Simulation summary

According to r²SCAN+SOC, tetragonal BiNi9TeS8 in No. 123 has a magnetocrystalline anisotropy constant of -0.43 MJ/m³ and an E_MAE of -0.097 meV per magnetic atom.
At the r2SCAN meta-GGA level, Au-197 Mossbauer data on trigonal Pd2AuSn2 in No. 156 shows a quadrupole splitting (QS) at the Au site of -1.72 mm/s, an EFG Vzz (Au) of -16.2 ×10²¹ V/m² and a gold electric field gradient (EFG) asymmetry parameter of 0.00.